1. Ga₂Al₂AsSb₃ [Pmm2], neutral Al vacancy defect (Vac(Al)), 32-atom supercell, referenced to the pure elements: HSE06 (remark: doubtful: it includes the strain energy of another functional's geometry) defect formation enthalpy ΔHf 3.6 eV
2. Sc₃SeS₂ [Immm], neutral Sc vacancy defect (Vac(Sc)) (site 2 of 2), 30-atom supercell, referenced to the pure elements: r²SCAN+SOC (remark: doubtful: it includes the strain energy of another functional's geometry) defect formation enthalpy ΔHf 0.7 eV
3. (100) HfCo₄Ge₆ surface [I4̄2m], 9.2 Å thick: HSE03 work function 4.5 eV
4. Li₂CaBr₄ [C2/m]: r²SCAN bulk modulus 15 GPa
5. (112̄0) V₄AuAlC₂ surface [P6̄m2], 4.3 Å thick: PBEsol work function 4.3 eV
6. Cu11Ga3 [Pm], neutral Ga vacancy (site 2 of 2), 28-atom cell: HSE06 electronic density of states near the Fermi level (within about 0.4 eV) 0.235 states/eV per atom
7. Pb₆SnSSe₆ [Cm], neutral Pb vacancy defect (Vac(Pb)) (site 3 of 6), 42-atom supercell, referenced to the pure elements: PBEsol defect formation enthalpy ΔHf 1.9 eV
8. LiScPdSn [F-43m], neutral Sc vacancy, 32-atom cell, from the pure elements: MACE-MPA-0 (machine-learned potential) defect formation enthalpy ΔHf 1.2 eV